Computed values

diffusion of the interstitial O along the coincidence interface of Si-terminated CoSi2(111) with Ru(0001), CSL-type match of 7:13 surface cells, in-plane rotation 5.2°, Ru strain 2% and 2%
functional: r2SCAN meta-GGA
remark: this method missed its lab check; an idealized interface
segregation energy relative to the same defect in bulk CoSi2 (negative = favourable): -0.72 eV

diffusion of the pair of substitutional S and a vacancy on Co sites along the Σ5 (310)[001] symmetric tilt grain boundary in fluorite CoSi2
functional: r2SCAN meta-GGA
remark: not checked against measurements; the defect's lowest form includes an antisite, and might come apart
segregation energy relative to the same defect in bulk CoSi2 (negative = favourable): -3.20 eV

diffusion of the Co self-interstitial along the coincidence interface of Si-terminated CoSi2(111) with bcc Ta(110), CSL-type match of 5:8 surface cells, in-plane rotation 24.7°, Ta strain 0.5% and -1.5%
functional: DFT (PBEsol)
remark: the same calculation in r2SCAN missed its lab check; an idealized interface
segregation energy relative to the same defect in bulk CoSi2 (negative = favourable): 0.14 eV

diffusion of the interstitial H along the coincidence interface of Si-terminated CoSi2(111) with Ti(0001), CSL-type match of 7:12 surface cells, in-plane rotation 10.9°, Ti strain -2.2% and -2.2%
functional: r2SCAN meta-GGA
remark: this method missed its lab check; an idealized interface; the host has moments that may be an artifact; the defect probably lies lower away from the interface; not relaxed in its magnetic state; the interface was relaxed in a higher electronic state
segregation energy relative to the same defect in bulk CoSi2 (negative = favourable): -1.46 eV